Simulation summary

r²SCAN predicts that ordered Hf1.5Zr0.5NbAl (P-6m2, #187) has a formation energy of -0.14 eV atom⁻¹.

r²SCAN gives RhRu3Si4 (Im-3m, #229) a K_0 of 269 GPa.

anisotropic Eliashberg theory in r2SCAN gives YC (C2/m, #12) an anisotropic Migdal–Eliashberg critical temperature T_c calculated with r²SCAN of 2.3 K.

PBEsol predicts that Sc7O8 (Fm-3m, #225) has a formation energy of -3.23 eV atom⁻¹.

r²SCAN predicts that Ga2NiLa (I41/amd, #141) has a V/N of 19.8 Å3/atom.

r²SCAN predicts that the (01-12) ZrSc2N2Se surface (P-3m1, #164) has an electron work function of 2.60 eV.

r²SCAN gives Pb2Tl2O3 (I213, #199) a K_0 of 4 GPa.

r2SCAN+rVV10 gives the (012) GaInTlI3 surface (P21/m, #11) a surface formation energy of 0.23 J m-2.

r²SCAN predicts that WLuLaB6 (Pbam, #55) has a total magnetic moment per atom of 0.00 Bohr magnetons per atom.

HSE06+D3 gives NOBF4 (Pnma, #62) a formation energy of -1.99 eV atom⁻¹.

r2SCAN with the gap of HSE06, with independent particles gives MoBi2O6 (Aea2, #41) a film k at 633 nm of 0.00 and a film n at 633 nm of 2.40.

r²SCAN gives the (0001) Al2BaO4 surface (P-31m, #162) (remark: may be polar) a surface formation energy of 2.00 J m-2.